Simulation summary

## CH3CH(CH3)OH(a) → CH3CH(CH3)O(a) + H(a) on the Co(0001) facet
RPBE//rev-vdW-DF2 results
remark: not checked against measurements
reaction energy for separately adsorbed reactants and products: -0.53 eV

## gaseous Me2C=CH2, name: isobutene
binary-encounter-Bethe (BEB) theory on G0W0 levels//ωB97X-D3(BJ) results
remark: not checked against measurements
Maxwellian electron-impact ionization rate coefficient at T_e = 2 eV: 2.4e-16 m³/s
Maxwellian electron-impact ionization rate coefficient at T_e = 3 eV: 2e-15 m³/s
Maxwellian electron-impact ionization rate coefficient at T_e = 5 eV: 1.4e-14 m³/s
Maxwellian electron-impact ionization rate coefficient at T_e = 10 eV: 7.5e-14 m³/s

## substrate-free film of 6 cation layers cut parallel to (10-10) from a wurtzite-type AlN crystal (P63mc), 3×2 cell, bare, 1 In_Al per 92 Å² cell, dopants in the outermost cation layer
PBEsol on r2SCAN+rVV10 geometries results
remark: not checked against measurements
solution energy (taking up wurtzite InN and giving off wurtzite AlN): -0.104 eV per In
E_vac offset change vs. undoped film (dopant-side face − far face): -0.14 eV

## Si-Si bond scission of the C-doped Si model cluster Si(OH)3-SiH2CH3 by HF2⁻ in water, 3 extra explicit H2O, [etchant] = 1 M, associative pathway
PBE0-D3(BJ)/SMD//B3LYP-D4 results
remark: this method missed its lab check
largest free energy barrier at 25 °C measured from the reactants or any preceding minimum: 88.4 kJ/mol
per-bond log10 TST rate (rate in s⁻¹) for 1 M etchant at T = 25 °C: -2.7

## amorphous InGaZnO4 (a-InGaZnO4), O atom (bonded to 2 Ga and 1 Zn; 4.00 Å from the defect) at an O vacancy with one H 2.1 Å away (charge -1; as H on metal; the missing O was bonded to 1 Ga and 2 Zn; the metals nearest to the vacant site are Zn at 1.4 Å, Ga at 1.6 Å, Zn at 2.8 Å, Zn at 3.4 Å and Zn at 3.6 Å)
HSE06 on r2SCAN geometries results
remark: such values missed their lab check; a learned potential made the glass; metals trap two of the electrons, and in HSE06 such forms are almost never as stable as charge +1; the sign means little, as η is near 1
C_Q(¹⁷O): -4.71 MHz

## wurtzite BeO (P63mc), W on Be's site
r2SCAN results
remark: this charge state isn't settled
r_min(W–O), charge state q = +1: 1.88 Å
magnitude of the W displacement from its lattice site for defect charge +1: 0.32 Å
r_min(W–O), charge state q = -4: 2.01 Å
magnitude of the W displacement from its lattice site for defect charge -4: 0.32 Å

## cubic scandium(III) oxide (Ia-3, #206), Ag_i center
r2SCAN with HSE06 band edges results
remark: a lower state may be missing; less sure for a partly filled d or f shell; the host's gap may be too narrow
(2+/1+) CTL above the VBM: 1.17 eV
(2+/1+) CTL below the CBM: 4.52 eV

## gaseous FeCp(OH), name: (cyclopentadienyl)(hydroxo)iron
binary-encounter-Bethe (BEB) theory on G0W0 levels//ωB97X-D3(BJ) results
remark: not checked against measurements
total electron-impact ionization cross section at 70 eV: 17.3 Å²
total electron-impact ionization cross section at 100 eV: 17.3 Å²
total electron-impact ionization cross section at 200 eV: 14.4 Å²
total electron-impact ionization cross section at 500 eV: 8.89 Å²
total electron-impact ionization cross section at 1000 eV: 5.51 Å²

## monoclinic zirconium oxide, (C_O + Ta_Zr) complex, charge 0, spin 1/2, on the O site with 4 Zr at a mean 2.21 Å, about C1 symmetry, nucleus: Ta with 6 O at 1.95 to 2.28 Å and 1 C at 2.04 Å, part of the defect, 2.04 Å from the atom with the most spin
PBEsol on HSE06 geometries results
remark: this charge is never the stable one
Voronoi spin population of the atom: -0.002 electrons

## NbSi2 (niobium disilicide) (P6222, #180), B_i diffusion
r2SCAN results
remark: not checked against measurements
classical energy barrier to three-dimensional migration (no ZPE): 2.48 eV
ZPE-corrected migration barrier for 3D diffusion: 2.46 eV

## the aqueous cleavage of the Si-Si bond of SiF3-SiF3 (a cluster model of silicon) by water, 3 further explicit waters, in pure water, associative path
ωB97M-V/SMD//B3LYP-D4 results
remark: this method missed its lab check
largest free energy barrier at 25 °C measured from the reactants or any preceding minimum: 49.6 kJ/mol
decadic logarithm of the Eyring–Polanyi rate per bond in s⁻¹ at 25 °C in neat water: 4.1

## ML WSe2, one impact of a neutral 5 eV H atom, normal incidence, aimed 0.1 Å from the highest W atom, path passing 1.84 Å from one top Se and 1.87 Å from another, slab at 0 K, depth below the host's highest atom (negative above)
r2SCAN molecular dynamics results
remark: one trajectory, not a mean
projectile depth d(t = 12.1 fs): 0.45 Å
projectile depth d(t = 14.5 fs): -0.19 Å
projectile depth d(t = 16.7 fs): -0.82 Å
projectile depth d(t = 18.8 fs): -1.44 Å
projectile depth d(t = 20.9 fs): -2.06 Å
projectile depth d(t = 23 fs): -2.68 Å

## Ge (germanium), (V_Ge + Li_i) complex, spin-polarized, total moment 2 μB at charge state -1 and 1 μB at charge state -2
r2SCAN results
remark: the spin is unsure; depends on the cell's size; less sure for a partly filled level; this method missed its lab check
(1-/2-) CTL above the VBM: 0.25 eV
(1-/2-) CTL below the CBM: 0.20 eV

## Al(100) surface carrying 6.3 adsorbed nitrogen atoms per nm², with no termination before adsorption, reaction N(g) → N(surface), 1.27 nm^2 surface supercell
r2SCAN+rVV10 results
remark: this method missed its lab check; a rebuilt layer, which a real surface needn't reach
avg. reaction energy, zero to current coverage: -6.76 eV

## short-circuited SrRuO3/PbTiO3/SrRuO3 (001) capacitor with a tetragonal P4mm film and RuO2-terminated electrodes, t = 17 cation planes, PbO termination, cubic SrRuO3 perovskite electrodes at the film's in-plane lattice constant, abrupt monodomain slab, complete La substitution of the film's top terminal cation plane, P away from the top
RPBE on r2SCAN+rVV10 geometries results
remark: the same calculation in HSE06 missed its lab check; sensitive to spin; carriers spilled into the film in r2SCAN+rVV10, so barriers and fields reflect a pinned band edge, not the interface
φ_Bn at the interface where P points from the electrode into the film: 0.58 eV
electron barrier Φ_e at the interface with positive bound polarization charge: -0.14 eV
hole barrier height for polarization directed away from the interface: 1.17 eV
hole barrier height for polarization directed toward the interface: 1.89 eV

## hexagonal lanthanum(III) oxide, Cu_La center, spin-polarized, total moment 0 μB at charge state 0 and 1 μB at charge state -1
HSE06 results
remark: it has rearranged away from the named sites; such values missed their lab check
emission bandwidth at 0 K for electron capture by a center of charge 0: 0.56 eV

## pristine β-Ga2O3(010), surface O atom (bonded to 2 Ga, and to Ga of the adsorbate; 0.3 Å above the adsorbate-free surface's top heavy atom) beside reacted GaMe3 (split into C2H6Ga (on O) and CH3 (on Ga)), 0.73 nm⁻² coverage
PBEsol ΔSCF on r2SCAN+rVV10 geometries results
remark: its lab check passed, but had no case like this; the surface is metastable, as it has a lower form; other products may be lower
binding energy E_b of the oxygen 1s level with respect to the vacuum level of the surface without adsorbates (calibrated to one measured line): 537.31 eV
O 1s relative binding energy (substrate line set to zero): 0.88 eV

## rutile TiO2 (P42/mnm), F on O's site next to Mg on Ti's site, charge 0, spin 1/2, about C1 symmetry, nucleus: F with 1 Mg at 2.01 Å and 2 Ti at 2.09 to 2.11 Å, part of the defect, 2.6 Å from the atom with the most spin
r2SCAN on HSE06 geometries results
remark: this charge is never the stable one; in a test radical the isotropic part was over 25% off the all-electron value
a_iso(¹⁹F): -10.8 MHz
¹⁹F dipolar hyperfine coupling T (A∥ = A_iso + 2T): -1.66 MHz

## SiC (silicon carbide) (P63mc, #186), As replacing Si at the C-core Frank partial of vacancy type, 4H polytype, b = 1/4[0001], line direction ⟨11-20⟩, fault plane (0001), lowest-energy core found, one defect every 12.3 Å along the line
r2SCAN results
remark: this method missed its lab check in Si
dislocation binding energy for a Fermi level 0.57 eV above the valence band maximum, positive if attractive: 0.38 eV
dislocation binding energy for a Fermi level 1.74 eV above the valence band maximum, positive if attractive: 0.74 eV

## gas-phase dissociation Mo(NtBu)(OH) → Mo(OH) + NtBu
CCSD(T)//ωB97X-D3(BJ) results
remark: not checked against measurements; some of this molecule's thresholds have a large triples correction
BDE(0 K): 5.20 eV

## near-interface Si-O bond (regular, non-defective) in SiO2 on polar-face Al0.25Ga0.75N, 1.4 Å into the amorphous SiO2 from interface 2, the N face, (000-1), of Al0.25Ga0.75N against SiO2, total charge 0, reaction: Si-O + H2 → Si-H + H-O
HISS results
remark: one path at one site in one model; the bonds that change differ from those named; the products have a lower arrangement; not checked against measurements
final-state energy relative to the isolated neutral site and gas-phase H2: 1.70 eV

## F-43m InSb containing 9.0×10²⁰ cm⁻³ of Cd_In defects (6.25% of In sites), regular array of uncharged dopant atoms, r2SCAN+rVV10-optimized cell of the undoped host, spin-orbit effects omitted
HSE06 on r2SCAN geometries results
remark: not checked against measurements
E_VBM − E_F (pristine host, rigid bands, equal hole concentration): 0.313 eV
rigid-band density of states at the Fermi level of the undoped host at the same hole concentration: 4.7e+21 per eV per cm³

## Ga diffusion within the Σ5 symmetric tilt grain boundary with (210) boundary plane and [001] tilt axis in fcc Cu
r2SCAN results
remark: this method missed its lab check; may depend on the cell's width
E_m^[1-20] (Ga interstitial/interstitialcy): 0.97 eV

## hydrogen interstitial defect in amorphous In-Al-Zn oxide of metal composition In:Al:Zn = 3:1:2, H bound to a pair of Zn atoms at distances of 1.64 and 1.72 Å, q = -1, no O closer to H than the one at 2.55 Å
r2SCAN results
remark: a learned potential made the glass; this method's wavenumbers just missed their lab check
top harmonic frequency among the H vibrations: 1489 1/cm
net charge on H by Bader partitioning: -0.39 e